## Ru(0001) surface covered by a quarter monolayer of oxygen on hcp sites in a (2×2) pattern, MoCl5 adsorbed on a full inhibitor layer of (dimethylamino)trimethylsilane (bound by SiMe3(NMe2) → SiC3H9* + C2H6N*; 1.1 per nm²), 1.76 nm² cell
r2SCAN+rVV10 results
remark: the inhibitors move aside, over an unknown barrier
d<sub>min</sub>(Cl_molecule–Ru_surface): 2.41 Å
d<sub>min</sub>(Mo_molecule–Ru_surface): 2.78 Å
d<sub>min</sub>(Mo_molecule–O_surface): 2.08 Å
precursor Mo height above the top non-hydrogen atom of the undisturbed layer: -1.3 Å
net charge of the adsorbed molecule by Bader charge analysis: -0.97 e